First-principles data

| crystal | space group | theory | remark | energy relative to the composition-weighted average of Cd2SeTe and Cd2STe in their R3m forms [meV atom⁻¹] |
|---|---|---|---|---|
| monoclinic Cd8SSe3Te4 | Pm | PBEsol0 | doubtful: it includes the strain energy of another functional's geometry | 0.535 |